Computed values

Compound; System; Theory; Remark; Result
ligand redistribution Ta(CH3)3Cl2(g) + GeH4(g) → TaH(CH3)3Cl(g) + GeH3Cl(g); -; ωB97M-V//ωB97X-D3(BJ); not checked against measurements; "molar reaction enthalpy ΔrH at T = 298 K 113.5 kJ mol⁻¹; ΔGr at 1 bar and 100 °C 104.5 kJ mol⁻¹; ΔGr at 1 bar and 200 °C 101.0 kJ mol⁻¹; ΔGr at 1 bar and 300 °C 97.3 kJ mol⁻¹; ΔGr at 1 bar and 400 °C 93.4 kJ mol⁻¹"
homogeneous gas-phase protolytic reaction between Al(NH2)2F and NH3 producing Al(NH2)3 and HF; -; ωB97M-V//ωB97X-D3(BJ); -; "molar reaction enthalpy ΔrH at T = 298 K 102.5 kJ mol⁻¹; ΔGr at 1 bar and 100 °C 104.5 kJ mol⁻¹; ΔGr at 1 bar and 200 °C 105.0 kJ mol⁻¹; ΔGr at 1 bar and 300 °C 105.2 kJ mol⁻¹; ΔGr at 1 bar and 400 °C 105.4 kJ mol⁻¹"
abstraction reaction TiBr4 + GeH3 → TiBr3 + GeH3Br in the gas phase; -; PW6B95-D3(BJ)//ωB97X-D3(BJ); the same calculation in ωB97M-V missed its lab check on transition metals' reaction enthalpies; molar reaction enthalpy ΔrH at T = 298 K -54.0 kJ mol⁻¹
gas-phase abstraction Ir(EtCp)(CO)2 + O → Ir(cyclo[C(CHCH3)CHCHCHCH])(CO)2 + OH; -; PW6B95-D3(BJ)//ωB97X-D3(BJ); the same calculation in ωB97M-V missed its lab check on transition metals' reaction enthalpies; molar reaction enthalpy ΔrH at T = 298 K -66.1 kJ mol⁻¹
O-transfer channel of the gas-phase PtCl2(CO)2 + N2O reaction leading to PtOCl2(CO)2 + N2; -; CCSD(T)//ωB97X-D3(BJ); "the same calculation in ωB97M-V missed its lab check on transition metals' reaction enthalpies; a species has a lower, rearranged form; strong spin-orbit coupling is left out"; molar reaction enthalpy ΔrH at T = 298 K 153.1 kJ mol⁻¹
the gas-phase oxidative addition Mo(CH2CHCHCH2)2 + H2O → MoH(CH2CHCHCH2)2(OH); -; ωB97M-V//ωB97X-D3(BJ); this method missed its lab check on transition metals' reaction enthalpies; "molar reaction enthalpy ΔrH at T = 298 K -104.2 kJ mol⁻¹; ΔGr at 1 bar and 100 °C -38.8 kJ mol⁻¹; ΔGr at 1 bar and 200 °C -21.2 kJ mol⁻¹; ΔGr at 1 bar and 300 °C -3.7 kJ mol⁻¹; ΔGr at 1 bar and 400 °C 13.6 kJ mol⁻¹"
the gas-phase ligand exchange HfH(CH3O)3 + BH3 → HfH2(CH3O)2 + BH2OCH3; -; PW6B95-D3(BJ)//ωB97X-D3(BJ); not checked against measurements; molar reaction enthalpy ΔrH at T = 298 K 26.1 kJ mol⁻¹
the gas-phase ligand exchange TaH3Cp2 + AlCl3 → TaH2Cp2Cl + AlHCl2; -; ωB97M-V//ωB97X-D3(BJ); not checked against measurements; "molar reaction enthalpy ΔrH at T = 298 K 59.3 kJ mol⁻¹; ΔGr at 1 bar and 100 °C 55.1 kJ mol⁻¹; ΔGr at 1 bar and 200 °C 54.0 kJ mol⁻¹; ΔGr at 1 bar and 300 °C 52.9 kJ mol⁻¹; ΔGr at 1 bar and 400 °C 51.8 kJ mol⁻¹"
the gas-phase silylation MoCl4 + Si2Cl6 → Mo(SiCl3)Cl3 + SiCl4; -; ωB97M-V//ωB97X-D3(BJ); not checked against measurements; "molar reaction enthalpy ΔrH at T = 298 K -28.0 kJ mol⁻¹; ΔGr at 1 bar and 100 °C -26.7 kJ mol⁻¹; ΔGr at 1 bar and 200 °C -26.5 kJ mol⁻¹; ΔGr at 1 bar and 300 °C -26.4 kJ mol⁻¹; ΔGr at 1 bar and 400 °C -26.3 kJ mol⁻¹"
gas-phase ligand exchange Ir(acac)(cod) + SiH3N(CH3)2 → Ir(N(CH3)2)(cod) + SiH3OC(CH3)(CHC(CH3)(O)); acac: acetylacetonate, cod: 1,5-cyclooctadiene; PBE0-D3(BJ)//ωB97X-D3(BJ); not checked against measurements; molar reaction enthalpy ΔrH at T = 298 K 165.4 kJ mol⁻¹
gas-phase protolysis Rh(C2H4)2(acac) + PH3 → Rh(C2H4)2(PH2) + Hacac; Hacac: acetylacetone (enol), acac: acetylacetonate; PW6B95-D3(BJ)//ωB97X-D3(BJ); the same calculation in ωB97M-V missed its lab check on transition metals' reaction enthalpies; molar reaction enthalpy ΔrH at T = 298 K 74.6 kJ mol⁻¹
gas-phase oxidative addition of SiH2Cl2 to IrH(PF3)3 to form IrH2(SiHCl2)(PF3)3; -; r2SCAN-D4//ωB97X-D3(BJ); the same calculation in ωB97M-V missed its lab check on transition metals' reaction enthalpies; molar reaction enthalpy ΔrH at T = 298 K -168.7 kJ mol⁻¹
gas-phase oxygen transfer Pt(acac)2 + N2O → PtO(acac)2 + N2; acac: acetylacetonate; PW6B95-D3(BJ)//ωB97X-D3(BJ); the same calculation in ωB97M-V missed its lab check on transition metals' reaction enthalpies; molar reaction enthalpy ΔrH at T = 298 K 91.3 kJ mol⁻¹
homogeneous gas-phase protolytic reaction between TaFI4 and HF producing TaF2I3 and HI; -; PBE0-D3(BJ)//ωB97X-D3(BJ); the same calculation in ωB97M-V missed its lab check on transition metals' reaction enthalpies; molar reaction enthalpy ΔrH at T = 298 K -45.3 kJ mol⁻¹
gas-phase reaction MoO2(acac)2 + C6H5OH → MoO(OC6H5)(acac)2(OH); "second reactant: a molecular model of a phenolic hydroxyl; surface modeled: an oxidised carbon mask, or a resist; acac: acetylacetonate"; r2SCAN-D4//ωB97X-D3(BJ) (ωB97X-V for some structures); not checked against measurements; molar reaction enthalpy ΔrH at T = 298 K 8.6 kJ mol⁻¹
homogeneous gas-phase protolytic reaction between WH2(O)Cl2 and H2 producing WH3(O)Cl and HCl; -; PW6B95-D3(BJ)//ωB97X-D3(BJ); the same calculation in ωB97M-V missed its lab check on transition metals' reaction enthalpies; molar reaction enthalpy ΔrH at T = 298 K 95.4 kJ mol⁻¹
gas-phase ligand exchange via proton transfer Ga(CH3)3 + CH3C(O)OH → Ga(CH3C(O)O)(CH3)2 + CH4; -; PW6B95-D3(BJ)//ωB97X-D3(BJ); -; molar reaction enthalpy ΔrH at T = 298 K -162.9 kJ mol⁻¹
the gas-phase oxidative addition W(CO)5 + GeH4 → WH(GeH3)(CO)5; -; r2SCAN-D4//ωB97X-D3(BJ); "the same calculation in ωB97M-V missed its lab check on transition metals' reaction enthalpies; a species has a lower, rearranged form"; molar reaction enthalpy ΔrH at T = 298 K -51.8 kJ mol⁻¹
gas-phase ligand exchange SiH2Br2 + SiH4 → SiH3Br + SiH3Br; -; r2SCAN-D4//ωB97X-D3(BJ); not checked against measurements; molar reaction enthalpy ΔrH at T = 298 K 4.6 kJ mol⁻¹
gas-phase conversion of WO2Cl2 to WO2(SiCl3)Cl via silylation by SiHCl3 with release of HCl; -; CCSD(T)//ωB97X-D3(BJ); not checked against measurements; molar reaction enthalpy ΔrH at T = 298 K 120.2 kJ mol⁻¹
O + RhH(PF3)4 → OH + Rh(PF3)4 (abstraction, gas phase); -; PBE0-D3(BJ)//ωB97X-D3(BJ); the same calculation in ωB97M-V missed its lab check on transition metals' reaction enthalpies; molar reaction enthalpy ΔrH at T = 298 K -114.0 kJ mol⁻¹
the gas-phase ligand exchange NiCl2 + SiH2I2 → NiClI + SiH2ClI; -; CCSD(T)//ωB97X-D3(BJ); not checked against measurements; molar reaction enthalpy ΔrH at T = 298 K -29.9 kJ mol⁻¹
gas-phase ligand exchange between Sn(N(CH3)2)4 and BH3 yielding SnH(N(CH3)2)3 and BH2N(CH3)2; -; r2SCAN-D4//ωB97X-D3(BJ); not checked against measurements; molar reaction enthalpy ΔrH at T = 298 K -169.9 kJ mol⁻¹
the gas-phase protolysis HfCl4 + CH3CH(CH3)OH → Hf(CH3CH(CH3)O)Cl3 + HCl; -; PW6B95-D3(BJ)//ωB97X-D3(BJ); the same calculation in ωB97M-V missed its lab check on transition metals' reaction enthalpies; molar reaction enthalpy ΔrH at T = 298 K -9.2 kJ mol⁻¹